Computed values

Within HISS, Sc3CuAl2 in P4/mmm is found to have a calculated energy band gap of 0.0 eV. Within GW (G₀W₀@PBE), 2H delafossite copper(I) aluminate is found to have a calculated Eg^dir of 3.470 eV. Within HISS, tetragonal Ca2La4SrBaO10 in I422, tetragonal is found to have a calculated energy band gap of 5.2 eV. tetragonal AlGaZn2Ca in I-4m2, tetragonal was studied in GGA-PBEsol (remark: without LO-TO splitting), where its highest phonon wavenumber at q = 0 (without LO–TO splitting) equals 246 cm-1. triclinic Zn3MgCd2S6 in P1, triclinic was studied in GGA-PBEsol, where its calculated energy band gap equals 1.8 eV. Within HSE, KHBr2 in R-3m (-3.6% uniaxial strain along [1-100]) is found to have a unit cell dimension a of 5.076 Å, a cell length c of 19.34 Å, a density of 2.246 g cm⁻³, an average nearest-neighbor distance ⟨dNN⟩ of 2.104 Å, a shortest Br–neighbor distance in the first coordination shell of 1.696 Å and a longest Br bond length in the first coordination shell of 1.696 Å. Within r²SCAN+rVV10, orthorhombic Ga4Pt2ZrHf in Amm2, orthorhombic (at 12 GPa) is found to have a calculated energy band gap of 0.0 eV. Within r²SCAN, MoPd2 in R-3m is found to have an electronic density of states near the Fermi level (within about 0.2 eV) of 0.988 states/eV per atom, a mean carrier speed at the Fermi energy of 4.384 10⁵ m/s, a ħω_p (directional average) of 6.821 eV, a Drude ħω_p (ab-plane component) of 7.684 eV, a free-carrier plasma energy in the c direction of 4.635 eV and a (ρλ)_avg over directions of 6.397 10⁻¹⁶ Ω m².